DFT results

compound & symmetry & case & functional & shortest Ru–Ru distance [Å] \\
\hline
Ru1 Si11 Ti6 & P1, No. 1 & near pair & DFT-r2SCAN & 2.726 \\